| compound | symmetry | case | method | result |
|---|---|---|---|---|
| tetragonal BaSc2OsGe | P4/nmm, tetragonal | - | r²SCAN | surface energy of the lowest termination of the easiest face 0.26 J/m²; work function of the lowest termination of the easiest face 1.79 eV |
| tetragonal Ba4Hf2TaO10 | I4/mmm, tetragonal | - | r²SCAN | surface energy of the lowest termination of the easiest face 0.50 J/m²; work function of the lowest termination of the easiest face 2.26 eV |
| monoclinic RbK2Sc9Te12 | C2/m, monoclinic | - | r²SCAN+rVV10 | surface energy of the lowest termination of the easiest face 0.41 J/m² |
| tetragonal SrLa2AlThN3 | I4mm, tetragonal | - | r²SCAN | surface energy of the lowest termination of the easiest face 0.70 J/m² |
| tetragonal Ra2Nb4O7 | I4/mmm, tetragonal | - | r²SCAN | surface energy of the lowest termination of the easiest face 0.46 J/m² |
| PtSi2 | Pnnm | element: Pt | r²SCAN | surface energy of the lowest termination of the easiest face 0.87 J/m²; work function of the lowest termination of the easiest face 4.87 eV; share of Pt in the easiest face as seen from above 32 % |
| orthorhombic Y2GaTe | Cmcm, orthorhombic | - | r²SCAN+rVV10 | surface energy of the lowest termination of the easiest face 0.42 J/m²; work function of the lowest termination of the easiest face 3.57 eV |
| monoclinic Ba2Ni | C2/m, monoclinic | - | r²SCAN+rVV10 | surface energy of the lowest termination of the easiest face 0.35 J/m²; work function of the lowest termination of the easiest face 2.59 eV |